CsKUBr6 (space group F-43m) / DFT-PBEsol (remark: doubtful: the cell and its end members may not have kept one structure) / mixing enthalpy with respect to Fm-3m Cs2UBr6 and Fm-3m K2UBr6 1.485 meV atom⁻¹